Calculated properties

formula & symmetry & system & method & remark & result \\
\hline
sinhalite (MgAlBO4) & - & electrons as charge carriers & r²SCAN + spin-orbit coupling & - & Seebeck coefficient S at room temperature and doping concentration 1e+18 cm⁻³ -396 μV/K; Seebeck coefficient S at room temperature and doping concentration 1e+19 cm⁻³ -206 μV/K; Seebeck coefficient S at room temperature and doping concentration 1e+20 cm⁻³ -64 μV/K \\
scandium vanadium oxide ScV3O9 & C2/c & electrons as charge carriers & HSE06 + spin-orbit coupling & - & Seebeck coefficient S at room temperature and doping concentration 1e+18 cm⁻³ -560 μV/K; Seebeck coefficient S at room temperature and doping concentration 1e+19 cm⁻³ -363 μV/K; Seebeck coefficient S at room temperature and doping concentration 1e+20 cm⁻³ -180 μV/K; Seebeck coefficient S at room temperature and doping concentration 1e+21 cm⁻³ -57 μV/K \\
alpha-Na3AlH6 & - & electrons as charge carriers & HSE06 + spin-orbit coupling & - & Seebeck coefficient S at room temperature and doping concentration 1e+18 cm⁻³ -383 μV/K; Seebeck coefficient S at room temperature and doping concentration 1e+19 cm⁻³ -195 μV/K; Seebeck coefficient S at room temperature and doping concentration 1e+20 cm⁻³ -60 μV/K \\
Rh2S3 & Pbcn & holes & HSE06 + spin-orbit coupling & - & Seebeck coefficient S at room temperature and doping concentration 1e+18 cm⁻³ 433 μV/K; Seebeck coefficient S at room temperature and doping concentration 1e+19 cm⁻³ 240 μV/K; Seebeck coefficient S at room temperature and doping concentration 1e+20 cm⁻³ 90 μV/K; Seebeck coefficient S at room temperature and doping concentration 1e+21 cm⁻³ 57 μV/K \\
Zn3WN4 & I-42m & electrons & HSE06 + spin-orbit coupling & - & Seebeck coefficient S at room temperature and doping concentration 1e+18 cm⁻³ -525 μV/K; Seebeck coefficient S at room temperature and doping concentration 1e+19 cm⁻³ -328 μV/K; Seebeck coefficient S at room temperature and doping concentration 1e+20 cm⁻³ -146 μV/K; Seebeck coefficient S at room temperature and doping concentration 1e+21 cm⁻³ -47 μV/K \\
Li5 O5 Sb1 & C2/m & electrons as charge carriers & HSE06 + spin-orbit coupling & - & Seebeck coefficient S at room temperature and doping concentration 1e+18 cm⁻³ -416 μV/K; Seebeck coefficient S at room temperature and doping concentration 1e+19 cm⁻³ -224 μV/K; Seebeck coefficient S at room temperature and doping concentration 1e+20 cm⁻³ -75 μV/K \\
BiTa2O6F & Imma & electrons & r²SCAN + spin-orbit coupling & - & Seebeck coefficient S at room temperature and doping concentration 1e+18 cm⁻³ -467 μV/K; Seebeck coefficient S at room temperature and doping concentration 1e+19 cm⁻³ -273 μV/K; Seebeck coefficient S at room temperature and doping concentration 1e+20 cm⁻³ -115 μV/K; Seebeck coefficient S at room temperature and doping concentration 1e+21 cm⁻³ -63 μV/K \\
calcium bismuth oxide CaBi3O6 & R-3 & electrons as charge carriers & HSE06 + spin-orbit coupling & - & Seebeck coefficient S at room temperature and doping concentration 1e+18 cm⁻³ 8 μV/K; Seebeck coefficient S at room temperature and doping concentration 1e+19 cm⁻³ 8 μV/K; Seebeck coefficient S at room temperature and doping concentration 1e+20 cm⁻³ 9 μV/K; Seebeck coefficient S at room temperature and doping concentration 1e+21 cm⁻³ 12 μV/K \\
Ag2MgSiSe3S & Cm & holes & r²SCAN + spin-orbit coupling & - & Seebeck coefficient S at room temperature and doping concentration 1e+18 cm⁻³ 575 μV/K; Seebeck coefficient S at room temperature and doping concentration 1e+19 cm⁻³ 379 μV/K; Seebeck coefficient S at room temperature and doping concentration 1e+20 cm⁻³ 200 μV/K; Seebeck coefficient S at room temperature and doping concentration 1e+21 cm⁻³ 69 μV/K \\
M′-SmTaO4 & - & mobile holes (h⁺) & HSE06 & - & Seebeck coefficient S at room temperature and doping concentration 1e+18 cm⁻³ 592 μV/K; Seebeck coefficient S at room temperature and doping concentration 1e+19 cm⁻³ 395 μV/K; Seebeck coefficient S at room temperature and doping concentration 1e+20 cm⁻³ 208 μV/K; Seebeck coefficient S at room temperature and doping concentration 1e+21 cm⁻³ 76 μV/K \\
MgHg2CdS4 & I-42m & holes & HSE06 + spin-orbit coupling & - & Seebeck coefficient S at room temperature and doping concentration 1e+18 cm⁻³ 576 μV/K; Seebeck coefficient S at room temperature and doping concentration 1e+19 cm⁻³ 380 μV/K; Seebeck coefficient S at room temperature and doping concentration 1e+20 cm⁻³ 197 μV/K; Seebeck coefficient S at room temperature and doping concentration 1e+21 cm⁻³ 73 μV/K \\
CdGeP2 chalcopyrite & - & electrons as charge carriers & HSE06 + spin-orbit coupling & - & Seebeck coefficient S at room temperature and doping concentration 1e+18 cm⁻³ -221 μV/K; Seebeck coefficient S at room temperature and doping concentration 1e+19 cm⁻³ -78 μV/K; Seebeck coefficient S at room temperature and doping concentration 1e+20 cm⁻³ -94 μV/K \\
Ge1 Sb2 Te4 & R3m & mobile holes (h⁺) & r²SCAN + spin-orbit coupling & The undoped crystal's own electrons and holes change the coefficient by 10 μV/K or more up to 10¹⁹ per cm³ at 300 K, up to 10²⁰ at 600 K and up to 10²⁰ at 900 K, and the second set's often at heavier doping and lower temperature too. Those values hang on the overlap, and on giving electrons and holes the same relaxation time. r2SCAN can close a real gap. HSE06 gives these bands no gap & Seebeck coefficient S at room temperature and doping concentration 1e+18 cm⁻³ 50 μV/K; Seebeck coefficient S at room temperature and doping concentration 1e+19 cm⁻³ 77 μV/K; Seebeck coefficient S at room temperature and doping concentration 1e+20 cm⁻³ 71 μV/K; Seebeck coefficient S at room temperature and doping concentration 1e+21 cm⁻³ 20 μV/K \\
lithium platinum hydride Li5Pt2H9 & I4/mcm & mobile holes (h⁺) & HSE06 + spin-orbit coupling & - & Seebeck coefficient S at room temperature and doping concentration 1e+18 cm⁻³ 568 μV/K; Seebeck coefficient S at room temperature and doping concentration 1e+19 cm⁻³ 370 μV/K; Seebeck coefficient S at room temperature and doping concentration 1e+20 cm⁻³ 174 μV/K; Seebeck coefficient S at room temperature and doping concentration 1e+21 cm⁻³ 34 μV/K \\
Cu2 Ga1 In1 Se2 Te2 & C2 & mobile holes (h⁺) & HSE06 + spin-orbit coupling & - & Seebeck coefficient S at room temperature and doping concentration 1e+18 cm⁻³ 374 μV/K; Seebeck coefficient S at room temperature and doping concentration 1e+19 cm⁻³ 202 μV/K; Seebeck coefficient S at room temperature and doping concentration 1e+20 cm⁻³ 99 μV/K; Seebeck coefficient S at room temperature and doping concentration 1e+21 cm⁻³ 40 μV/K \\
Cu1 Mo2 O8 Sb1 & C2/c & mobile holes (h⁺) & HSE06 + spin-orbit coupling & The holes are so heavy that they may hop rather than move in bands, which the calculation assumes & Seebeck coefficient S at room temperature and doping concentration 1e+18 cm⁻³ 764 μV/K; Seebeck coefficient S at room temperature and doping concentration 1e+19 cm⁻³ 566 μV/K; Seebeck coefficient S at room temperature and doping concentration 1e+20 cm⁻³ 367 μV/K; Seebeck coefficient S at room temperature and doping concentration 1e+21 cm⁻³ 166 μV/K \\
Ag2 Cu1 P1 S4 & I-4 & mobile holes (h⁺) & HSE06 + spin-orbit coupling & - & Seebeck coefficient S at room temperature and doping concentration 1e+18 cm⁻³ 624 μV/K; Seebeck coefficient S at room temperature and doping concentration 1e+19 cm⁻³ 428 μV/K; Seebeck coefficient S at room temperature and doping concentration 1e+20 cm⁻³ 248 μV/K; Seebeck coefficient S at room temperature and doping concentration 1e+21 cm⁻³ 124 μV/K \\
BaYCuTeSe2 & Cmcm & holes & HSE06 + spin-orbit coupling & - & Seebeck coefficient S at room temperature and doping concentration 1e+18 cm⁻³ 413 μV/K; Seebeck coefficient S at room temperature and doping concentration 1e+19 cm⁻³ 224 μV/K; Seebeck coefficient S at room temperature and doping concentration 1e+20 cm⁻³ 85 μV/K; Seebeck coefficient S at room temperature and doping concentration 1e+21 cm⁻³ 26 μV/K \\
Ge1 Na2 O3 & Cmc21 & mobile holes (h⁺) & r²SCAN + spin-orbit coupling & - & Seebeck coefficient S at room temperature and doping concentration 1e+18 cm⁻³ 761 μV/K; Seebeck coefficient S at room temperature and doping concentration 1e+19 cm⁻³ 563 μV/K; Seebeck coefficient S at room temperature and doping concentration 1e+20 cm⁻³ 366 μV/K; Seebeck coefficient S at room temperature and doping concentration 1e+21 cm⁻³ 181 μV/K \\
Li-Zn-Sn compound Li2ZnSn & Fm-3m & electrons as charge carriers & HSE06 + spin-orbit coupling & - & Seebeck coefficient S at room temperature and doping concentration 1e+18 cm⁻³ 1 μV/K; Seebeck coefficient S at room temperature and doping concentration 1e+19 cm⁻³ 1 μV/K; Seebeck coefficient S at room temperature and doping concentration 1e+20 cm⁻³ 1 μV/K; Seebeck coefficient S at room temperature and doping concentration 1e+21 cm⁻³ 2 μV/K \\
Sc1 Se3 Si1 & R-3 & electrons as charge carriers & HSE06 + spin-orbit coupling & - & Seebeck coefficient S at room temperature and doping concentration 1e+18 cm⁻³ -612 μV/K; Seebeck coefficient S at room temperature and doping concentration 1e+19 cm⁻³ -414 μV/K; Seebeck coefficient S at room temperature and doping concentration 1e+20 cm⁻³ -216 μV/K; Seebeck coefficient S at room temperature and doping concentration 1e+21 cm⁻³ -57 μV/K \\
S & P3221 & electrons & HSE06 + spin-orbit coupling & - & Seebeck coefficient S at room temperature and doping concentration 1e+18 cm⁻³ -583 μV/K; Seebeck coefficient S at room temperature and doping concentration 1e+19 cm⁻³ -386 μV/K; Seebeck coefficient S at room temperature and doping concentration 1e+20 cm⁻³ -199 μV/K; Seebeck coefficient S at room temperature and doping concentration 1e+21 cm⁻³ -56 μV/K \\
lithium aluminum telluride LiAlTe2 & I-42d & mobile holes (h⁺) & HSE06 + spin-orbit coupling & - & Seebeck coefficient S at room temperature and doping concentration 1e+18 cm⁻³ 430 μV/K; Seebeck coefficient S at room temperature and doping concentration 1e+19 cm⁻³ 246 μV/K; Seebeck coefficient S at room temperature and doping concentration 1e+20 cm⁻³ 124 μV/K; Seebeck coefficient S at room temperature and doping concentration 1e+21 cm⁻³ 50 μV/K \\
Ca4 O1 P1 Sb1 & I4mm & mobile holes (h⁺) & r²SCAN + spin-orbit coupling & - & Seebeck coefficient S at room temperature and doping concentration 1e+18 cm⁻³ 423 μV/K; Seebeck coefficient S at room temperature and doping concentration 1e+19 cm⁻³ 235 μV/K; Seebeck coefficient S at room temperature and doping concentration 1e+20 cm⁻³ 102 μV/K; Seebeck coefficient S at room temperature and doping concentration 1e+21 cm⁻³ 40 μV/K \\
GeAsP & P21 & electrons & HSE06 + spin-orbit coupling & - & Seebeck coefficient S at room temperature and doping concentration 1e+18 cm⁻³ -433 μV/K; Seebeck coefficient S at room temperature and doping concentration 1e+19 cm⁻³ -244 μV/K; Seebeck coefficient S at room temperature and doping concentration 1e+20 cm⁻³ -92 μV/K; Seebeck coefficient S at room temperature and doping concentration 1e+21 cm⁻³ -28 μV/K \\
In6 O12 Te1 & R-3 & mobile holes (h⁺) & HSE06 + spin-orbit coupling & The holes are so heavy that they may hop rather than move in bands, which the calculation assumes & Seebeck coefficient S at room temperature and doping concentration 1e+18 cm⁻³ 819 μV/K; Seebeck coefficient S at room temperature and doping concentration 1e+19 cm⁻³ 621 μV/K; Seebeck coefficient S at room temperature and doping concentration 1e+20 cm⁻³ 423 μV/K; Seebeck coefficient S at room temperature and doping concentration 1e+21 cm⁻³ 230 μV/K \\
gold scandium oxide Au3ScO6 & P-1 & electrons as charge carriers & r²SCAN + spin-orbit coupling & The undoped crystal's own electrons and holes change the coefficient by 10 μV/K or more up to 10¹⁸ per cm³ at 900 K, and the second set's often at heavier doping and lower temperature too. Those values hang on the gap, and on giving electrons and holes the same relaxation time. r2SCAN usually makes a gap too narrow. HSE06 gives these bands a gap of 2.52 eV & Seebeck coefficient S at room temperature and doping concentration 1e+18 cm⁻³ -718 μV/K; Seebeck coefficient S at room temperature and doping concentration 1e+19 cm⁻³ -520 μV/K; Seebeck coefficient S at room temperature and doping concentration 1e+20 cm⁻³ -322 μV/K; Seebeck coefficient S at room temperature and doping concentration 1e+21 cm⁻³ -130 μV/K \\
Ba1 Mg1 O7 P2 & P21/c & mobile holes (h⁺) & HSE06 + spin-orbit coupling & The holes are so heavy that they may hop rather than move in bands, which the calculation assumes & Seebeck coefficient S at room temperature and doping concentration 1e+18 cm⁻³ 747 μV/K; Seebeck coefficient S at room temperature and doping concentration 1e+19 cm⁻³ 549 μV/K; Seebeck coefficient S at room temperature and doping concentration 1e+20 cm⁻³ 350 μV/K; Seebeck coefficient S at room temperature and doping concentration 1e+21 cm⁻³ 150 μV/K \\
lanthanum magnesium gold phosphide LaMgAuP2 & P3m1 & electrons as charge carriers & HSE06 + spin-orbit coupling & - & Seebeck coefficient S at room temperature and doping concentration 1e+18 cm⁻³ -543 μV/K; Seebeck coefficient S at room temperature and doping concentration 1e+19 cm⁻³ -345 μV/K; Seebeck coefficient S at room temperature and doping concentration 1e+20 cm⁻³ -158 μV/K; Seebeck coefficient S at room temperature and doping concentration 1e+21 cm⁻³ -41 μV/K \\
CaBi2PdO6 & R3 & holes & HSE06 + spin-orbit coupling & - & Seebeck coefficient S at room temperature and doping concentration 1e+18 cm⁻³ 614 μV/K; Seebeck coefficient S at room temperature and doping concentration 1e+19 cm⁻³ 416 μV/K; Seebeck coefficient S at room temperature and doping concentration 1e+20 cm⁻³ 227 μV/K; Seebeck coefficient S at room temperature and doping concentration 1e+21 cm⁻³ 92 μV/K \\
zirconium titanium selenide Zr2TiSe6 & C2/m & electrons as charge carriers & HSE06 + spin-orbit coupling & - & Seebeck coefficient S at room temperature and doping concentration 1e+18 cm⁻³ -572 μV/K; Seebeck coefficient S at room temperature and doping concentration 1e+19 cm⁻³ -375 μV/K; Seebeck coefficient S at room temperature and doping concentration 1e+20 cm⁻³ -190 μV/K; Seebeck coefficient S at room temperature and doping concentration 1e+21 cm⁻³ -67 μV/K \\
Rb2AgTaS4 & Fddd & holes & HSE06 + spin-orbit coupling & - & Seebeck coefficient S at room temperature and doping concentration 1e+18 cm⁻³ 630 μV/K; Seebeck coefficient S at room temperature and doping concentration 1e+19 cm⁻³ 432 μV/K; Seebeck coefficient S at room temperature and doping concentration 1e+20 cm⁻³ 240 μV/K; Seebeck coefficient S at room temperature and doping concentration 1e+21 cm⁻³ 89 μV/K \\